Calculated properties

## CsClBr6 in R-3m
PBEsol results
E$_{form}$: -0.6 eV/atom

## RuIn$_3$ in P4$_2$/mnm, tetragonal
HSE06 results
calculated minimum direct band gap: 1.090 eV